HSE06 on r²SCAN+rVV10 geometries run on slab model of the orthorhombic Pca21 Hf0.5Zr0.5O2 (101) surface (free-standing, 8 cation layers), polar axis c, Hf and Zr in alternate planes, with 3 × (O replaced by NH) on each face per 37 Å² cell (remark: not checked against measurements; it may have no barrier to the lower form; sensitive to the arrangement of H; only metastable) finished: vacuum level at the polarization's positive face minus that at its negative face = -1.99 eV, change in ionisation energy from the bare film (from the bulk band edge, mean of both faces) = -0.65 eV
LDA on r²SCAN+rVV10 geometries run on slab model of the orthorhombic Pca21 HfO2 (011) surface (free-standing, 12 cation layers), polar axis c, with 1 × (OH⁻ added on the positive face and H⁺ added on the negative face) per 37 Å² cell (remark: not checked against measurements; sensitive to the arrangement of H) finished: vacuum level at the polarization's positive face minus that at its negative face = 1.24 eV